Calculated properties

La2OsRhSi4 (space group Amm2), -2% uniaxial strain along [100] / r2SCAN / cell length a: 4.051 Å / unit-cell edge length b: 4.308 Å / length of lattice vector c: 17.36 Å / mass per unit volume: 7.489 g/cm3 / mean nearest-neighbour distance: 2.566 Å / shortest Os nearest-neighbour distance: 2.350 Å